Cu₂HgSnSe₃S [Cm], (001) surface / RPBE (remark: relaxed again to a volume 9% larger than its try's) / adsorption energy of atomic hydrogen at the GGA-RPBE level: 0.57 eV
UCoGe [Pnma], (101) surface / RPBE / adsorption energy of atomic hydrogen at the GGA-RPBE level: -0.46 eV / ΔE_ads(OH) at the RPBE level: -1.51 eV / relative adsorption energy Ead(H) − Ead(OH) at the RPBE level: 1.04 eV
ZrIr [Cmcm], (010) surface / RPBE / adsorption energy of atomic hydrogen at the GGA-RPBE level: -0.69 eV / ΔE_ads(CO) at the RPBE level: -1.446 eV / relative adsorption energy Ead(H) − Ead(CO) at the RPBE level: 0.76 eV
YNi₃Sn₂ [P6/mmm], (303̄1) surface, slab: large / RPBE / adsorption energy of atomic hydrogen at the GGA-RPBE level: -0.59 eV / adsorption energy of atomic sulfur at the GGA-RPBE level: -1.76 eV / DFT-RPBE ΔΔE_ads(H − S): 1.17 eV
ZrFe₆Ge₄ [R3̄m], (0001) surface / RPBE / adsorption energy of atomic hydrogen at the GGA-RPBE level: -0.47 eV / ΔE_ads(CH₃) at the RPBE level: 0.60 eV / relative adsorption energy Ead(H) − Ead(CH₃) at the RPBE level: -1.06 eV
HfGaGe [Cmcm], (010) surface / RPBE / adsorption energy of atomic hydrogen at the GGA-RPBE level: 0.37 eV
alpha-Co [P6₃/mmc], (0001) surface, slab: large / RPBE / adsorption energy of atomic hydrogen at the GGA-RPBE level: -0.41 eV / adsorption energy of atomic sulfur at the GGA-RPBE level: -1.596 eV / DFT-RPBE ΔΔE_ads(H − S): 1.19 eV
DyAuGe [P6₃mc], (101̄2) surface / RPBE / adsorption energy of atomic hydrogen at the GGA-RPBE level: -0.392 eV / ΔE_ads(CO) at the RPBE level: -0.69 eV / relative adsorption energy Ead(H) − Ead(CO) at the RPBE level: 0.29 eV
α-AgSO4 [C2/c], (001) surface / RPBE (remark: relaxed again to a b axis 13% longer than its try's) / adsorption energy of atomic hydrogen at the GGA-RPBE level: -1.64 eV
WRu2Zn [Fm-3m], (110) surface / RPBE / adsorption energy of atomic hydrogen at the GGA-RPBE level: -0.51 eV / ΔE_ads(CO) at the RPBE level: -1.841 eV / relative adsorption energy Ead(H) − Ead(CO) at the RPBE level: 1.34 eV
Sr₂ZnSn₃ [P6₃/mmc], (101̄4) surface / RPBE / adsorption energy of atomic hydrogen at the GGA-RPBE level: -0.64 eV
Pt₂PdSi [Pnma], (011) surface / RPBE / adsorption energy of atomic hydrogen at the GGA-RPBE level: -0.28 eV / ΔE_ads(OH) at the RPBE level: -0.30 eV / relative adsorption energy Ead(H) − Ead(OH) at the RPBE level: 0.03 eV
Co₂Al [P3̄m1], (112̄0) surface / RPBE / adsorption energy of atomic hydrogen at the GGA-RPBE level: -0.587 eV / ΔE_ads(CO) at the RPBE level: -1.73 eV / relative adsorption energy Ead(H) − Ead(CO) at the RPBE level: 1.14 eV
Mn₃Ge₅ [P4̄n2], (001) surface / RPBE / adsorption energy of atomic hydrogen at the GGA-RPBE level: 0.20 eV / ΔE_ads(OH) at the RPBE level: -0.23 eV / relative adsorption energy Ead(H) − Ead(OH) at the RPBE level: 0.43 eV
L21 Co₂FeSn, (110) surface / RPBE / adsorption energy of atomic hydrogen at the GGA-RPBE level: -0.559 eV
Ti4MoIr3 [I4/mmm], (100) surface / RPBE / adsorption energy of atomic hydrogen at the GGA-RPBE level: -1.006 eV
Hf₂TiN₃ [P3̄m1], (011̄2) surface, slab: large / RPBE / adsorption energy of atomic hydrogen at the GGA-RPBE level: -0.44 eV
Cs₁₂Au₆Sn [Im3̄], (100) surface / RPBE (remark: relaxed again to an a axis 7% longer than its try's) / adsorption energy of atomic hydrogen at the GGA-RPBE level: -0.11 eV
Nb₂Sn [I4/mmm], (110) surface / RPBE / adsorption energy of atomic hydrogen at the GGA-RPBE level: -0.69 eV
MgCu₄In [F4̄3m], (111) surface, slab: large / RPBE / adsorption energy of atomic hydrogen at the GGA-RPBE level: -0.47 eV
Cu2CdGeTe3Se [Cm], (010) surface / RPBE / adsorption energy of atomic hydrogen at the GGA-RPBE level: 0.54 eV
NbTc₂As [Fm3̄m] / RPBE / adsorption energy of atomic hydrogen at the GGA-RPBE level: -0.63 eV / adsorption energy of atomic sulfur at the GGA-RPBE level: -2.97 eV
La₂Pd₅Ge₂ [P4/mmm], (001) surface / RPBE / adsorption energy of atomic hydrogen at the GGA-RPBE level: -0.34 eV / adsorption energy of atomic sulfur at the GGA-RPBE level: -2.065 eV / DFT-RPBE ΔΔE_ads(H − S): 1.72 eV
GdIrIn [P-62m], (11-21) surface / RPBE / adsorption energy of atomic hydrogen at the GGA-RPBE level: -0.44 eV / ΔE_ads(CH₃) at the RPBE level: 0.53 eV / relative adsorption energy Ead(H) − Ead(CH₃) at the RPBE level: -0.97 eV